{"compound": "ZrTi3S8", "space_group": "P2/m", "method": "r2SCAN+SOC", "remark": "doubtful: it includes the strain energy of another functional's geometry", "total-energy difference E − E(ordered R-3m) [meV/atom]": 2.795}
{"compound": "Pt3PdSe8", "space_group": "C2/m", "method": "GFN1-xTB (tight binding)", "remark": "doubtful: it includes the strain energy of another functional's geometry", "total-energy difference E − E(ordered R-3m) [meV/atom]": 0.970}
{"compound": "Li1 S2 Sm1", "space_group": "#123", "method": "MACE-MPA-0 (machine-learned potential)", "total-energy difference E − E(ordered R-3m) [meV/atom]": 67.47}
{"compound": "CaGeTe2", "space_group": "P4/mmm", "method": "DFT-HSE06", "total-energy difference E − E(ordered R-3m) [meV/atom]": -15.27}
{"compound": "Ba2PdS", "space_group": "P4/mmm", "method": "DFT-r2SCAN", "total-energy difference E − E(ordered R-3m) [meV/atom]": -15.60}